DFT results

Ca2CuRh3 (R-3m, rhombohedral) by LDA => electronic density of states near the Fermi level (within about 0.2 eV) 1.007 states/eV per atom
CoInGe (P4/nmm) by WC (remark: doubtful: it includes the strain energy of another functional's geometry) => ΔEf -0.11 eV/atom
HgPbSe2 (P-4m2, tetragonal) by vdW-DF-cx => mean atomic volume 34.2 Å3/atom
SrNi2P2 (I4/mmm, tetragonal), under biaxial strain of +1.2% in the (110) plane by HSE06 => electronic density of states near the Fermi level (within about 0.2 eV) 0.432 states/eV per atom, energy relative to the unstrained structure 1.533 meV/atom, avg. in-plane stress (+ = tension) 1.173 GPa
Pb6STe5 (C2/m, monoclinic), under biaxial strain of -1% in the (010) plane by GFN1-xTB (tight binding) => energy relative to the unstrained structure 3.086 meV/atom, avg. in-plane stress (+ = tension) -1.721 GPa
SnSeTe, two-dimensional (2D) nanosheet, biaxial strain ε∥ = +3% by r2SCAN+rVV10 => mean NN distance 2.843 Å, z_max − z_min of the atomic positions 9.762 Å, shortest Se–neighbor distance in the first coordination shell 2.797 Å, longest Se–neighbour distance in the first coordination sphere 2.797 Å
C2Cl4N3P (Cmcm, orthorhombic) by HSE06+D3 => calculated smallest direct gap 4.968 eV, hole effective mass mh* harmonically averaged over directions 1.851 m_e
Ni2Co3 (I4/mmm) by PBEsol+SOC => net spin moment 1.22 μB per atom; vs expt.: Co0.6Ni0.4 (alloy, Fm-3m): saturation moment per atom = 1.33 μB
Zn3Y2O6 (R3m, rhombohedral) by evGW0@r2SCAN => calculated smallest direct gap 3.266 eV
BaAg2Ge3 (P6/mmm, hexagonal) by r²SCAN => electronic density of states near the Fermi level (within about 0.2 eV) 0.421 states/eV per atom
V4Fe2NiPtSn4 (I-4) by PBEsol (remark: doubtful) => effective mass of electrons 0.46 m_e
Cd2NiO3 (P-3m1, trigonal), up-up-down-down spin configuration by MS-PBEl => net spin moment 0.00 μB per atom
Ba2CoZnO2S2 (P3m1), +3.6% biaxial strain in the (0001) plane, other dimensions held by r²SCAN => effective mass of electrons 2.72 m_e
Sn3S4SeTe (P3m1, trigonal) by rev-vdW-DF2 => electronic density of states near the Fermi level (within about 0.2 eV) 0.238 states/eV per atom
CdHgZn2Te4 (Pm, monoclinic), under biaxial strain of +1.2% in the (001) plane by HSE06 => calculated smallest direct gap 1.099 eV, hole effective mass mh* harmonically averaged over directions 0.226 m_e, energy relative to the unstrained structure 1.943 meV/atom, avg. in-plane stress (+ = tension) 0.906 GPa
CF5NS2 (P-1, triclinic), (100) plane strained biaxially by +2%, remaining dimensions unchanged by LDA (remark: doubtful) => hole effective mass mh* harmonically averaged over directions 7.716 m_e
YTiTaO6 (P-31c) by SevenNet-l3i5 (machine-learned potential) => B0 151 GPa
ZnSiP2 (Pna2_1, orthorhombic), -1.5% [100] uniaxial strain by HSE06 => mean atomic volume 18.9 Å3/atom
C8H32N4O16P4 (I-4), at 4 GPa by HSE06+D3(BJ) => mean atomic volume 7.6 Å3/atom
Li2TlCl5 (I4mm, tetragonal) by r²SCAN => E_onset (α = 10 μm⁻¹) 3.328 eV, spectral reflectance at 589 nm 6.683 %, refractive index at a wavelength of 589 nm 1.697, optical constant k at λ = 589 nm 0.000, refractive index at a wavelength of 193 nm 1.496, optical constant k at λ = 193 nm 0.009
C4H10Se (P1) by TASK => effective mass of electrons 1.43 m_e
C10H6Br2AuI4N2 (P-1, triclinic) by PBEsol+D3(BJ) (remark: doubtful: a missing or small moment may come from starting with too little spin, or none) => electronic density of states near the Fermi level (within about 0.4 eV) 0.112 states/eV per atom
HgO (P3_221, trigonal), +1% [11-20] uniaxial strain by rev-vdW-DF2 => energy relative to the unstrained structure 0.121 meV/atom, uniaxial stress (+ tensile, − compressive) 0.389 GPa
C2ZnN2Se2 (C2/m, monoclinic), at a pressure of 0.5 GPa by r2SCAN+D3(BJ) => mean atomic volume 18.1 Å3/atom
Sc4SbS2 (Cmcm, orthorhombic) by r2SCAN+SOC => electronic density of states near the Fermi level (within about 0.4 eV) 0.547 states/eV per atom
SrRuFeO6 (P-31c) by r²SCAN => net spin moment 0.67 μB per atom
Cs4Ag2PBi (Amm2, orthorhombic) by r²SCAN => hole effective mass mh* harmonically averaged over directions 1.284 m_e, median of the optical transition energies 3.367 eV
Hf5TaNbC3 (P3m1, trigonal) by PBEsol => mean atomic volume 15.9 Å3/atom
NaCaIrH6 (P4/nmm, tetragonal), under biaxial strain of +1.6% in the (001) plane by HSE06 => cell length a 5.226 Å, unit-cell parameter c 7.188 Å, density 4.421 g/cc, mean NN distance 1.871 Å, shortest Ca–neighbor distance in the first coordination shell 2.528 Å, longest Ca–neighbour distance in the first coordination sphere 2.613 Å
ScZr3Cu4 (I4/mmm), I4/mmm order with 42% unlike pairs by GAM (remark: doubtful: it includes the strain energy of another functional's geometry) => energy difference ΔE with respect to the P4/mmm ordered configuration 6.795 meV/atom
Pb2HgO2Cl2 (C2/m, monoclinic), under biaxial strain of +2.4% in the (010) plane by r2SCAN+rVV10 => mean atomic volume 22.2 Å3/atom
Au5Al (Pmmn, orthorhombic) by rev-vdW-DF2 (remark: doubtful) => electronic density of states near the Fermi level (within about 0.4 eV) 0.269 states/eV per atom